First-principles data

## Sc-Ni compound ScNi (space group Pm-3m), (110) slab, slab thickness = 17.7 Å
LDA results
density of states within about 0.2 eV of the Fermi energy: 0.663 states/eV per atom